Simulation summary

crystal & system & method & remark & ²⁹Si Fermi contact term [MHz] & anisotropic part b of the silicon-29 hyperfine interaction (where A∥ = a + 2b) [MHz] \\
\hline
diamond cubic elemental silicon & interstitial Ta, charge +2, spin 3/2, about Td symmetry, nucleus: Si with 4 Si at 2.35 to 2.36 Å, 4.54 Å from the atom with the most spin, mean of 12 alike & PBEsol on HSE06 geometries & sensitive to the k-mesh; the isotropic part lacks core polarization & -3.62 & 0.21 \\